We ran PET-OMAD-S (machine-learned potential) on Ba2InVO6 (P4/mmm) and found that its isotropic shear modulus μ (Hill approximation) is 78.24 GPa, its Young's modulus (Voigt–Reuss–Hill average) is 197.7 GPa, its C11 is 253.8 GPa, its C12 is 99.24 GPa, its C13 is 81.05 GPa and its C33 is 226.0 GPa.
When Cd6SSe2Te3 (P3m1) is calculated with Stillinger-Weber (force field), the isotropic shear modulus μ (Hill approximation) is 24.97 GPa, the Young's modulus (Voigt–Reuss–Hill average) is 63.85 GPa, the C11 is 82.28 GPa, the C12 is 31.34 GPa, the C13 is 29.08 GPa and the C33 is 88.82 GPa.
When rhombohedral Al2NP (R3m) is calculated with PET-MAD-S 1.6 (machine-learned potential), the isotropic shear modulus μ (Hill approximation) is 67.80 GPa, the Young's modulus (Voigt–Reuss–Hill average) is 171.5 GPa, the C11 is 206.0 GPa, the C12 is 60.29 GPa, the C13 is 71.42 GPa and the C33 is 293.2 GPa.
When tetragonal CuCaS2 (P4/mmm) is calculated with SevenNet-0 (machine-learned potential), the isotropic shear modulus μ (Hill approximation) is 15.87 GPa, the Young's modulus (Voigt–Reuss–Hill average) is 43.44 GPa, the C11 is 139.2 GPa, the C12 is 74.47 GPa, the C13 is 14.81 GPa and the C33 is 67.96 GPa.
When zinc-blende boron nitride is calculated with PBE, the isotropic shear modulus μ (Hill approximation) is 384.7 GPa, the Young's modulus (Voigt–Reuss–Hill average) is 858.1 GPa, the C11 is 781.3 GPa, the C12 is 167.1 GPa and the C44 is 447.2 GPa. Experiment gives BN (F-43m) a shear modulus of 409 GPa (cubic, isotropic average), a Young's modulus of 850 GPa (cubic, polycrystal, bulk, 100 nm indent depth, nanoindentation), a C11 of 820 GPa (cubic, 298 K), a C12 of 190 GPa (cubic, 298 K) and a C44 of 480 GPa (cubic).
We ran PET-OMAD-S (machine-learned potential) on half-Heusler SnAuLu and found that its isotropic shear modulus μ (Hill approximation) is 38.22 GPa, its Young's modulus (Voigt–Reuss–Hill average) is 100.5 GPa, its C11 is 138.5 GPa, its C12 is 66.91 GPa, its C44 is 39.93 GPa and its Hill-averaged Poisson ratio is 0.315.
We ran PBEsol on orthorhombic Si3Ge2Sn (Imm2) and found that its isotropic shear modulus μ (Hill approximation) is 46.89 GPa, its Young's modulus (Voigt–Reuss–Hill average) is 116.0 GPa, its Hill-averaged Poisson ratio is 0.236, its Vickers hardness H_V from an empirical formula is 7.080 GPa, its longitudinal wave speed c_L in a polycrystal is 5.696 km s⁻¹ and its transverse wave speed c_T in a polycrystalline solid is 3.346 km s⁻¹.
We ran MACE-MPA-0 (machine-learned potential) on orthorhombic Mn2SiB (Pmn2_1) and found that its isotropic shear modulus μ (Hill approximation) is 85.55 GPa, its Young's modulus (Voigt–Reuss–Hill average) is 221.0 GPa, its Hill-averaged Poisson ratio is 0.292, its longitudinal wave speed c_L in a polycrystal is 6.904 km s⁻¹, its transverse wave speed c_T in a polycrystalline solid is 3.744 km s⁻¹ and its θ_D from elastic constants is 575.0 K.
When tetragonal Al2Pt8Te (P4/mmm) is calculated with SevenNet-0 (machine-learned potential), the isotropic shear modulus μ (Hill approximation) is 22.59 GPa, the Young's modulus (Voigt–Reuss–Hill average) is 64.49 GPa, the C11 is 208.2 GPa, the C12 is 144.7 GPa, the C13 is 119.8 GPa and the C33 is 168.8 GPa.
We ran Stillinger-Weber (force field) on HgZnSe2 (P3m1) and found that its isotropic shear modulus μ (Hill approximation) is 22.49 GPa, its Young's modulus (Voigt–Reuss–Hill average) is 59.85 GPa, its C11 is 100.4 GPa, its C12 is 47.18 GPa, its C13 is 38.57 GPa and its C33 is 84.39 GPa.
When Sn2CGe (P-4m2) is calculated with PET-OMAD-S (machine-learned potential), the isotropic shear modulus μ (Hill approximation) is 29.41 GPa, the Young's modulus (Voigt–Reuss–Hill average) is 78.35 GPa, the C11 is 124.2 GPa, the C12 is 48.48 GPa, the C13 is 61.47 GPa and the C33 is 107.9 GPa.
We ran MACE-MPA-0 (machine-learned potential) on monoclinic YSc5N6 (C2/m) and found that its isotropic shear modulus μ (Hill approximation) is 151.0 GPa and its Young's modulus (Voigt–Reuss–Hill average) is 354.5 GPa.